First-principles data

## rock-salt magnesia, hole carriers
r2SCAN + spin-orbit coupling results
Seebeck coefficient (1e+18 cm⁻³ doping, 300 K): 698 μV K⁻¹
Seebeck coefficient (1e+19 cm⁻³ doping, 300 K): 500 μV K⁻¹
Seebeck coefficient (1e+20 cm⁻³ doping, 300 K): 306 μV K⁻¹
Seebeck coefficient (1e+21 cm⁻³ doping, 300 K): 135 μV K⁻¹

## HgBr2 (P-3m1), electrons
HSE06 + spin-orbit coupling results
Seebeck coefficient (1e+18 cm⁻³ doping, 300 K): -321 μV K⁻¹
Seebeck coefficient (1e+19 cm⁻³ doping, 300 K): -142 μV K⁻¹
Seebeck coefficient (1e+20 cm⁻³ doping, 300 K): -38 μV K⁻¹